alpha-cristobalite silicon(IV) oxide (space group P41212, no. 92), Si-site Sb, 1/8 substitution / PBEsol (remark: doubtful) / substitution energy: 6.15 eV
rhombohedral MgZnGe2O6 (space group R3, no. 146), O-site N (3-fold site), 1/24 substitution / SevenNet-l3i5+D3(BJ) (machine-learned potential) / substitution energy: 4.67 eV
Cd2SeTe (space group R3m), Al substituting for Cd (next to 3 Se and 1 Te), 1 in 14 / MACE-MPA-0 (machine-learned potential) / substitution energy: 0.29 eV
rhombohedral ordered InP0.5As0.5 (space group R3m, no. 160), In-site Pb (next to 3 As and 1 P), +3% biaxial strain in the (0001) plane (cubic {111}), 1 in 14 substituted / PBE (remark: doubtful) / substitution energy: 0.86 eV